Calculated properties

r2SCAN+rVV10 predicts that an inhibitor layer of butanethiol (bound by BuSH + NH2* → C4H9S* + NH3) on amorphous Si2N2O functionalized with NH2 at 1.7/nm², OH at 3.4/nm² and NH at 3.4/nm² (1.18 nm² cell) (remark: this method missed its lab check on layers' densities and losses; another form might fill its gaps; one patch of a glass that a learned potential made; the slab has a lower form; this layer may not form) has a saturation coverage (until sites run out or further molecules gain over 0.6 eV less than the first) of 1.7 molecules per nm².

PBEsol ΔSCF on r2SCAN+rVV10 geometries predicts that a surface O atom (bonded to Hf, and to Hf of the adsorbate; level with the adsorbate-free surface's top heavy atom) beside the adsorbed product of the step O-H* + (O)2Hf(C5H5)(NMe2)* → (O)3Hf(C5H5)* + HNMe2 (earlier: HfCp(NMe2)3 binds at O-H and loses NMe2 as HNMe2, then the grafted group loses NMe2 as HNMe2 to another O-H) on OH-terminated m-HfO2(-111) (terminal OH: 2.3 nm⁻², bridging OH: 2.3 nm⁻²) (coverage 0.76 per nm²) (remark: its lab check passed, but had no case like this; the product may have lower forms) has a core-level O 1s binding energy (from the vacuum level of the adsorbate-free surface, calibrated to one measured line) of 534.92 eV and a core-level O 1s binding-energy shift (relative to the substrate's own line) of -0.43 eV.

transition-state theory with Eckart tunneling on r2SCAN-D4//ωB97X-D3(BJ) predicts that the gas-phase ligand exchange Ru(C2H5)Cp(CO)2 + Al(CH3)2Cl → RuCpCl(CO)2 + Al(C2H5)(CH3)2 (remark: not checked against measurements) has a log10 of the rate constant in cm³ molecule⁻¹ s⁻¹ (100 °C, high-pressure limit) of -33.7, a log10 of the rate constant in cm³ molecule⁻¹ s⁻¹ (200 °C, high-pressure limit) of -30.0, a log10 of the rate constant in cm³ molecule⁻¹ s⁻¹ (300 °C, high-pressure limit) of -27.5 and a log10 of the rate constant in cm³ molecule⁻¹ s⁻¹ (400 °C, high-pressure limit) of -25.7.

transition-state theory on r2SCAN+rVV10 predicts that the reaction N-MoCl4* + N2H4 → N-MoCl3(NHNH2)* + HCl (co-reactant's ligand exchange; following N-H* + MoCl5 → N-MoCl4* + HCl; the grafted Mo is bonded to one N of the surface; one surface proton has also moved) on β-Si3N4(0001) with 6.0 NH2 and 6.0 NH per nm² (1.50 nm² cell) (remark: this method missed its lab check on barriers; a lower path may exist; the products lie above the transition state; the saddle may be that of another motion) has a log10 of the rate constant of crossing the barrier in s⁻¹ (from the adsorbed state, 400 °C) of 5.4.